In2Rh(1 1 1) [No. 225], 7.2 Å film by DFT-HSE06 => average DOS within approximately ±0.2 eV of the Fermi level 0.579 states/eV per atom
CV2, (110)-oriented slab, about 7 Å thick by DFT-HSE06 => average DOS within approximately ±0.2 eV of the Fermi level 0.341 states/eV per atom
Y4AgIn [P4/mmm], (110) surface, 10.0 Å film by DFT-r2SCAN => average DOS within approximately ±0.2 eV of the Fermi level 1.224 states/eV per atom
Ti4GeSi(1 0 1) [No. 124], 7.7 Å film by r2SCAN+SOC => average DOS within approximately ±0.2 eV of the Fermi level 0.818 states/eV per atom